Simulation summary

Formula  Case  Functional  Remark  Result
reaction Ir(MeCp)(cod)* → Ir(cod)* + (MeCp)* on Ir(211) precovered with 7.7 O per nm²  1.82 nm² cell, cod: 1,5-cyclooctadiene  harmonic transition-state theory on rev-vdW-DF2  this method missed its lab check on clean surfaces' barriers; an adsorbed state may be short-lived; may be too fast, as any rise to the separated fragments isn't counted  base-10 logarithm of the forward reaction rate constant in s⁻¹ at 200 °C 7.9; base-10 logarithm of the forward reaction rate constant in s⁻¹ at 300 °C 8.4; base-10 logarithm of the forward reaction rate constant in s⁻¹ at 400 °C 8.7
breakdown of Rh(CH2CHCH2)3* into Rh(CH2CHCH2)2* and CH2CHCH2* on an Rh(111) surface carrying a preadsorbed O layer of 10.2 atoms per nm²  1.57 nm² cell  harmonic transition-state theory on rev-vdW-DF2  this method missed its lab check on clean surfaces' barriers; an adsorbed state may be short-lived; the path may rise further; only an estimate, as no saddle converged; may be too fast, as any rise to the separated fragments isn't counted  base-10 logarithm of the forward reaction rate constant in s⁻¹ at 200 °C 10.3; base-10 logarithm of the forward reaction rate constant in s⁻¹ at 300 °C 10.7; base-10 logarithm of the forward reaction rate constant in s⁻¹ at 400 °C 11.0
reaction Ru(PhEt)(chd)* → Ru(cyclo[C(CH2CH2)CHCHCHCHCH])(chd)* + H* on Ru(10-15) precovered with 5.9 NH per nm²  1.69 nm² cell, PhEt: ethylbenzene, chd: 1,3-cyclohexadiene  harmonic transition-state theory on RPBE//rev-vdW-DF2  a bond is so stretched that an adsorbate may be little more than its pieces; the layer rearranges into a higher form than its reference, and a lower one may exist; an adsorbate's ring lies on the surface, and has nearly left its metal; it may split as it lands; the search may have missed a lower arrangement of the layer; may be too fast, as any rise to the separated fragments isn't counted; the reactant is unbound in this method, so this means little  base-10 logarithm of the forward reaction rate constant in s⁻¹ at 200 °C 1.3; base-10 logarithm of the forward reaction rate constant in s⁻¹ at 300 °C 3.2; base-10 logarithm of the forward reaction rate constant in s⁻¹ at 400 °C 4.6
the reaction AlClI2* → AlClI* + I* on Al/Cu-terminated η2-CuAl(001) (axes b < c < a)  -  harmonic transition-state theory on rev-vdW-DF2  this method missed its lab check on barriers  base-10 logarithm of the forward reaction rate constant in s⁻¹ at 200 °C 8.9; base-10 logarithm of the forward reaction rate constant in s⁻¹ at 300 °C 9.5; base-10 logarithm of the forward reaction rate constant in s⁻¹ at 400 °C 10.0; log10 of the backward rate constant in site⁻¹ s⁻¹ at 300 °C and unit coverages 9.4; base-10 logarithm of the reactive sticking coefficient at 300 °C 0.0